an optimally tuned hybrid (PBE-based) gives rhombohedral CdAl₄Sb₄S (space group #160) a tuned amount of Fock exchange in the short range of 35.3 % and a Wannier spread Ω of the orbital used for tuning of 4.08 Å².
HSE06 hybrid DFT gives LuGaO3 (space group P63/mmc) a calculated direct gap E_g^dir of 4.56 eV.